Calculated properties

| Compound | Case | Method | Remark | Core-level Br 3d5/2 binding-energy shift (relative to Br bonded to Ti in gaseous TiBr4, after adding the adsorbate-free surface's work function) [eV] | Initial-state part of the Br 3d5/2 shift (relative to Br bonded to Ti in gaseous TiBr4, after adding the adsorbate-free surface's work function) [eV] | Final-state (screening) part of the Br 3d5/2 shift (relative to Br bonded to Ti in gaseous TiBr4, after adding the adsorbate-free surface's work function) [eV] |
|---|---|---|---|---|---|---|
| Ru(0001), with a quarter layer of O in hcp hollows (2×2) | Br atom (in Br3Ti; bonded to Ti) of reacted TiBr4 (split into Br3Ti (on O and Ru) and Br (on Ru)), coverage 0.99 per nm² | r²SCAN ΔSCF on r²SCAN+rVV10 geometries | not checked against measurements; other products may be lower | -2.63 | -0.85 | -1.78 |
| bare Ir(111) | Br atom (bonded to Ti, and to Ir of the surface; one of 3 alike) of intact adsorbed TiBr4, coverage 0.98 per nm² | r²SCAN ΔSCF on r²SCAN+rVV10 geometries | not checked against measurements | -1.91 | 0.51 | -2.42 |